DFT results

crystal; case; theory; remark; lowest unoccupied energy level of the slab relative to vacuum after the reaction step and removal of any gaseous product [eV]
Ge(111), with one H on each top Ge atom; etch step (*Ge)GeH2Cl + HF(g) → *GeH + GeH2ClF(g) (HF breaking the last Ge-Ge back bond), 1.25 nm² cell; r²SCAN+rVV10; its k-points omit Γ, so the gap may be too wide; -3.20